Computed values

When a (010) film of Pt5In (about 8 Å thick ({110} on the underlying cubic axes), with Pd for the outermost Pt) is calculated with HISS, the electron work function is 4.77 eV.
We ran vdW-DF3-opt2 on the (0 0 1) surface plane of arsenopyrite-type RhSb₂ (12.0 Å slab) and found that its electron work function is 4.75 eV.
When a (10-10) film of Mn2AlO6 (about 8 Å thick (on the ordered crystal's own axes), with Fe for the outermost Mn) is calculated with DFT (r2SCAN) (remark: doubtful), the electron work function is 6.82 eV.
We ran hybrid DFT (HSE06) on the (0001) surface plane of CuPt₂ in R3̄m (13.2 Å slab) and found that its electron work function is 5.78 eV.
We ran DFT-LDA on a film, in (110) orientation, of AlCuPt (approximately 8 Å thick, with Co on the outermost Cu sites) and found that its electron work function is 4.97 eV.
We ran hybrid DFT (HSE06) on the (1 1 0) surface plane of Ni₃Fe₂Mn in Amm2 (7.4 Å slab) and found that its electron work function is 4.01 eV.
When the (1 1 0) surface plane of AlY₃N in Cmcm (13.6 Å slab) is calculated with vdW-DF3-opt2, the electron work function is 3.05 eV.
When the (0 0 1) surface plane of Ni₄Co in I4/m (5.2 Å slab) is calculated with DFT-LDA, the electron work function is 4.96 eV.
We ran DFT (PBEsol) on the (0 0 1) surface plane of Ni₃CoFe in Cmcm (5.2 Å slab) and found that its electron work function is 4.88 eV.
When the (112̄0) surface plane of NbTaCN in P3m1 (7.4 Å slab) is calculated with DFT (PBEsol), the electron work function is 4.26 eV.
When the (0 1 0) surface plane of TiInAgS₃ in Cmcm (7.6 Å slab) is calculated with DFT-LDA, the electron work function is 4.71 eV.
When a nanosheet of SnPdSe₃ in P2₁/m (N = 2 layers) is calculated with r2SCAN+D3(BJ)-ATM, the electron work function is 5.24 eV.
When the (10-10) surface of CaScSe2 in R-3m (5.7 Å film) is calculated with DFT-LDA, the electron work function is 3.58 eV.
We ran HSE12s on a film, in (101̄1) orientation, of MoTa₆ (thickness ≈ 8 Å, indexed as {653} in the underlying cubic cell, Hf substituted for the outermost Ta) and found that its electron work function is 3.60 eV.
When the (110) surface of V5RhPt4 in P4/mmm (7.6 Å film) is calculated with DFT (r2SCAN), the electron work function is 4.82 eV.
When the (1 1 0) surface plane of ZnRhScMg in F4̄3m (11.3 Å slab) is calculated with DFT-LDA, the electron work function is 3.47 eV.